Calculated properties

CoNiGe2 in Pmc21 / PBE / longest Co–X distance (X = first-shell neighbor): 2.890 Å
marcasite-type cobalt diarsenide / PBE / longest Co–X distance (X = first-shell neighbor): 2.373 Å
CoNi3 in Cmmm, -2% biaxial strain in the (001) plane / PBEsol / longest Co–X distance (X = first-shell neighbor): 2.477 Å / perpendicular strain ε⊥ along the (001) normal: 1.552 %
Ni2CoMn in Pmmm, No. 47, under uniaxial strain of +0.5% in the [100] direction / PBEsol / longest Co–X distance (X = first-shell neighbor): 2.474 Å / mean lateral strain ε_lat: -0.114 %
Ni3CoGe2Si2 in Pm, No. 6, under uniaxial strain of +1% in the [001] direction / r2SCAN / longest Co–X distance (X = first-shell neighbor): 2.841 Å
Cu2NiCo in Pmm2, No. 25, under uniaxial strain of +0.5% in the [001] direction / PBE / longest Co–X distance (X = first-shell neighbor): 2.563 Å / mean lateral strain ε_lat: -0.147 %
monoclinic CoSb2 in P21/c, +1% biaxial strain in the (001) plane / PBEsol / longest Co–X distance (X = first-shell neighbor): 2.576 Å / perpendicular strain ε⊥ along the (001) normal: -0.658 %
Ni3CoSi8 in Pmmm, No. 47, +1% isotropic strain within the (001) plane / PBE / longest Co–X distance (X = first-shell neighbor): 2.349 Å / perpendicular strain ε⊥ along the (001) normal: -0.752 %
cobalt digermanide (CoGe2) in Cmce, No. 64, under uniaxial strain of -1% in the [010] direction / PBEsol / longest Co–X distance (X = first-shell neighbor): 2.520 Å / mean lateral strain ε_lat: 0.282 %
Co4YLaP4 in C2/m, No. 12, +1% isotropic strain within the (001) plane / PBE / longest Co–X distance (X = first-shell neighbor): 2.292 Å / perpendicular strain ε⊥ along the (001) normal: -0.460 %
CoY6Br10 in P-1, No. 2 / PBEsol / longest Co–X distance (X = first-shell neighbor): 2.629 Å
ZrCoN2Cl in F222, No. 22, +3.6% isotropic strain within the (001) plane / PBEsol / longest Co–X distance (X = first-shell neighbor): 1.772 Å / perpendicular strain ε⊥ along the (001) normal: -3.349 %
cobalt aluminide (CoAl) in C2/m, No. 12, +2% isotropic strain within the (010) plane / PBE / longest Co–X distance (X = first-shell neighbor): 3.089 Å / perpendicular strain ε⊥ along the (010) normal: -1.482 %
W2CoFeO8 in P2, No. 3, +3% isotropic strain within the (001) plane / PBE / longest Co–X distance (X = first-shell neighbor): 2.247 Å / perpendicular strain ε⊥ along the (001) normal: -2.118 %
Ni3Co2Si10 in Immm, No. 71, under uniaxial strain of -1.5% in the [100] direction / r2SCAN / longest Co–X distance (X = first-shell neighbor): 2.307 Å / mean lateral strain ε_lat: 0.453 %
Ce2CoAgIn in Pmc21, +1% biaxial strain in the (100) plane / PBE / longest Co–X distance (X = first-shell neighbor): 2.892 Å / perpendicular strain ε⊥ along the (100) normal: -1.193 %